r2SCAN+D3(BJ) predicts that the neutral gallium self-interstitial (Ga_{i}) in InGa3S4 (R3m) (32-atom cell, chemical potentials of the pure elements) has a formation energy of 2.2 eV.

MACE-MPA-0 (machine-learned potential) predicts that a neutral gold vacancy (VAu) (site 3 of 4) in Au9AgIn2 (P4/mmm) (24-atom cell, chemical potentials of the pure elements) has a formation energy of 0.3 eV.

r²SCAN predicts that a neutral Ca interstitial in CaLa3Te4 (Cmmm) (32-atom cell, from the pure elements) has a formation energy of 2.9 eV.

rev-vdW-DF2 gives a neutral aluminum vacancy (VAl) (site 1 of 3) in Ti2PdAl8 (P4/mmm) (44-atom cell, chemical potentials of the pure elements) (remark: doubtful: it includes the strain energy of another functional's geometry) a formation energy of 1.2 eV.

r²SCAN gives a neutral Ta vacancy (next to 1 Al and 13 Ta) in Ta8Al (I4/mmm) (27-atom cell, Al-rich) a formation energy of 3.0 eV.

GGA-PBEsol gives neutral yttrium on the cobalt site (YCo) in NaYCo4O8 (F-43m) (28-atom cell, chemical potentials of the pure elements) (remark: doubtful: a reported test of magnetic order or of stability may not show what is said of it) a formation energy of -5.6 eV.

r²SCAN gives a neutral tantalum vacancy (VTa) (3-fold site) in Ta3Mo3Al2C4 (P-3m1) (48-atom cell, chemical potentials of the pure elements) a formation energy of 3.1 eV.

GGA-PBEsol predicts that a neutral zinc vacancy (VZn) in Pd9AgZn2 (P4/mmm) (48-atom cell, chemical potentials of the pure elements) has a formation energy of 2.7 eV.